Computed values

1. amorphous gallium zinc oxide with an atomic Ga:Zn ratio of 5:1, O atom (bonded to 2 Ga and 1 Zn; 2.79 Å from the defect) at an O vacancy (charge 0; the missing O was bonded to 3 Ga and 1 Zn; nearest metals Ga at 1.4 Å, Ga at 1.8 Å, Zn at 2.6 Å, Ga at 2.8 Å and Ga at 3.5 Å): r²SCAN (remark: not checked against measurements; a learned potential made the glass; includes a lasting rearrangement of the glass; with the core hole its sign may differ) O 1s BE shift (initial state only) vs. mean O BE of the defect-free film -0.28 eV, ΔEB(O 1s, initial state) with respect to the same site in the defect-free cell -0.14 eV
2. amorphous indium gallium oxide with an atomic In:Ga ratio of 2:1, O atom (bonded to 3 In and 1 Ga; 2.29 Å from the defect) at an O vacancy with one H 2.8 Å away (charge -1; as H on metal; the missing O was bonded to 2 In and 2 Ga; the metals nearest to the vacant site are In at 1.8 Å, Ga at 1.9 Å, In at 2.2 Å, Ga at 2.5 Å and Ga at 3.6 Å): r²SCAN (remark: not checked against measurements; a learned potential made the glass; metals trap two of the electrons, and in HSE06 such forms are almost never as stable as charge +1; includes a lasting rearrangement of the glass; without the cell's charged background, about 0.2 eV higher per unit of positive charge; with the core hole its sign may differ) O 1s BE shift (initial state only) vs. mean O BE of the defect-free film 0.38 eV, ΔEB(O 1s, initial state) with respect to the same site in the defect-free cell 0.21 eV
3. amorphous In-Ga oxide (In:Ga = 1:2), O atom (bonded to 1 In and 2 Ga; 3.48 Å from the defect) at an O vacancy (charge +2; the missing O was bonded to 2 In and 1 Ga; nearest metals Ga at 2.0 Å, In at 2.1 Å, In at 2.5 Å, In at 3.0 Å and In at 3.2 Å): r²SCAN (remark: not checked against measurements; a learned potential made the glass; without the cell's charged background, about 0.2 eV higher per unit of positive charge; with the core hole its sign may differ) O 1s BE shift (initial state only) vs. mean O BE of the defect-free film 0.89 eV, ΔEB(O 1s, initial state) with respect to the same site in the defect-free cell 0.19 eV
4. amorphous gallium zinc oxide with an atomic Ga:Zn ratio of 1:1, O atom (bonded to 2 Ga and 1 Zn; 2.91 Å from the defect) at an O vacancy holding two H (charge 0; as two H on metals; the missing O was bonded to 1 Ga and 2 Zn; nearest metals Ga at 1.8 Å, Zn at 2.0 Å, Zn at 2.1 Å, Zn at 2.8 Å and Zn at 3.7 Å): r²SCAN (remark: not checked against measurements; a learned potential made the glass; with the core hole its sign may differ) O 1s BE shift (initial state only) vs. mean O BE of the defect-free film -0.34 eV, ΔEB(O 1s, initial state) with respect to the same site in the defect-free cell 0.23 eV